First-principles data

HSE06@PBE predicts that a 2D form of BiSbSe3 has an electron affinity of 4.83 eV. r²SCAN+D3(BJ)-ATM predicts that a sheet of CdI2-type CaI2 [P-3m1] (1 layer) has an electron affinity of 2.68 eV. r²SCAN+D3(BJ) gives a 2D form of Bi5SbS4Te5 [Cm] (layer number N = 1) an electron affinity of 4.59 eV. PBEsol predicts that the (100) surface of Cs2PbCl2Br2 [I4/mmm] (14.0 Å film) has an electron affinity of 2.54 eV. rev-vdW-DF2 predicts that the ordered Si0.5Ge0.25Sn0.25(100) surface [Ama2] (6.0 Å film with H-terminated surfaces) has an electron affinity of 3.59 eV. PBEsol predicts that the ordered GaP0.5Sb0.5(110) surface [I-42d] (8.2-Å-thick slab) has an electron affinity of 4.10 eV. HSE12s predicts that the (110) surface of Ca2NH [Fd-3m] (8.8 Å film) has an electron affinity of 1.24 eV. r²SCAN predicts that the (11-20) surface of Ga4AlP3As2 [R3m] (5.9 Å film) has an electron affinity of 4.90 eV. rev-vdW-DF2 predicts that a 2D form of ordered SnS0.4Se1.6 [C2/m] (2 ML) has an electron affinity of 5.55 eV. r²SCAN-L gives a 2D form of LiInI4O12 an electron affinity of 3.59 eV. HSE06 predicts that the (010) surface of BiIn3S6 [P21/m] (3.9 Å film) has an electron affinity of 3.92 eV. HSEsol predicts that a 2D form of NpSeO5 has an electron affinity of 4.61 eV.